Calculated properties

## monoclinic MgRbSbS3 (P21/m, no. 11)
r2SCAN with spin–orbit coupling results
spin-orbit-induced spin splitting in the valence band: 0.00 meV
linear spin-splitting coefficient for holes: 0.00 eV Å
spin-orbit-induced spin splitting in the conduction band: 0.00 meV
spin-splitting strength α in the conduction band: 0.00 eV Å

## Fr2USe4 (I4/mmm)
r2SCAN+rVV10 results
average Bader volume per Fr atom: 44.2 Å3
average Bader volume per U atom: 18.7 Å3
average Bader volume per Se atom: 38.1 Å3